DFT results

When Mg7Al22O40 in Cm is calculated with r2SCAN, the ΔHf is -3.23 eV/atom.
We ran r2SCAN on CaInI3 in Cmcm and found that its ΔHf is -1.32 eV/atom.
When sudburyite (PdSb) in P63/mmc is calculated with r2SCAN, the ΔHf is -0.43 eV/atom.
We ran r2SCAN on Be35Sn(CN2)36 in I-42m and found that its ΔHf is -0.51 eV/atom.
We ran r2SCAN on Sc17NbMo3O36 in P1 and found that its ΔHf is -3.46 eV/atom.
We ran vdW-DF-cx on Bi2Sn2Te5 in P-3m1 and found that its ΔHf is -0.25 eV/atom.
When Rh16Pt7Ge in Cm is calculated with r2SCAN, the ΔHf is -0.05 eV/atom.
We ran r2SCAN+U+rVV10 on PdV2O6 in C2/c and found that its ΔHf is -1.87 eV/atom.
When Ga4SnSb2Se in I-42m is calculated with r2SCAN+rVV10, the ΔHf is -0.22 eV/atom.
When Cu7V6O19 in P-1 is calculated with r2SCAN+U+rVV10, the ΔHf is -1.75 eV/atom.
When NbSn in Pnma is calculated with r2SCAN, the ΔHf is 0.06 eV/atom.
When Sr2CrZrO6 in I4/m is calculated with HSE06, the ΔHf is -2.91 eV/atom.